First-principles data

Compound, System, Theory, Remark, log10 of the W(110)/SiO₂ uptake rate ratio at 150 °C, log10 of the W(110)/SiO₂ uptake rate ratio at 250 °C
clean W(110) compared with amorphous SiO₂ with an OH density of 4.1 nm⁻², "initial uptake of HfCl4 after the inhibitor 3-hexyne (100 Pa; a layer with a one-molecule gap in each cell wherever it stays), precursor partial pressure 10 Pa", transition-state theory on rev-vdW-DF2//r2SCAN+rVV10 (no better than guessing on published processes), "this method missed its lab check on sticking probabilities; first steps on ideal surfaces, not a film's selectivity; one patch of a glass that a learned potential made; the slab has a lower form; this approach missed its lab check on selectivity; uptake on W(110) is rough", -2.3, -2.4